{"compound": "Ba3CaTa2O9", "space_group": "P-3m1", "method": "r2SCAN meta-GGA", "total (electronic + ionic) dielectric constant": 45, "experiment": "static permittivity 30 (perovskite, ceramic, at 7 GHz)"}
{"compound": "FeNbTe3", "space_group": "P21/m", "method": "PBEsol+U", "total (electronic + ionic) dielectric constant": 30}
{"compound": "In2CrVO6", "space_group": "R3, no. 146", "method": "r2SCAN+U and HSE06", "total (electronic + ionic) dielectric constant": 14}
{"compound": "Na2AuBi", "space_group": "Cmcm", "method": "r2SCAN and r2SCAN+rVV10", "total (electronic + ionic) dielectric constant": 26}
{"compound": "paraelectric SbSI", "space_group": "Pnma", "method": "r2SCAN and r2SCAN+rVV10", "total (electronic + ionic) dielectric constant": 119, "experiment": "SbSI (phase not stated): static permittivity 2000 (273 K, at 100 kHz)"}
{"compound": "BiMg2O2(PO4)", "space_group": "Pnma", "method": "r2SCAN meta-GGA", "total (electronic + ionic) dielectric constant": 12}
{"compound": "Ba4ZrO6", "space_group": "R-3c, no. 167", "method": "r2SCAN meta-GGA", "total (electronic + ionic) dielectric constant": 26}
{"compound": "Ba2Zn3As2O2", "space_group": "I4/mmm, no. 139", "method": "r2SCAN meta-GGA", "total (electronic + ionic) dielectric constant": 22}
{"compound": "SrInAlS4", "space_group": "Cmcm, no. 63", "method": "r2SCAN and r2SCAN+rVV10", "total (electronic + ionic) dielectric constant": 9}
{"compound": "Sr3SiO5", "space_group": "I4/mcm, no. 140", "method": "r2SCAN meta-GGA", "total (electronic + ionic) dielectric constant": 19}
{"compound": "C5H5N2NaO4", "space_group": "P-1, no. 2", "method": "r2SCAN and r2SCAN+rVV10", "total (electronic + ionic) dielectric constant": 5}
{"compound": "HgSO4", "space_group": "Pmn2_1, no. 31", "method": "r2SCAN meta-GGA", "total (electronic + ionic) dielectric constant": 12}
{"compound": "K2PtAs2", "space_group": "Cmcm, no. 63", "method": "r2SCAN and r2SCAN+rVV10", "total (electronic + ionic) dielectric constant": 13}
{"compound": "CuMg2TeO6", "space_group": "P1", "method": "r2SCAN and HSE06", "total (electronic + ionic) dielectric constant": 10}
{"compound": "beta-La2WO6", "space_group": "P2_12_12_1, no. 19", "method": "r2SCAN meta-GGA", "total (electronic + ionic) dielectric constant": 35}
{"compound": "Ag2HgSnS4", "space_group": "Pmn21", "method": "r2SCAN and r2SCAN+rVV10", "total (electronic + ionic) dielectric constant": 14}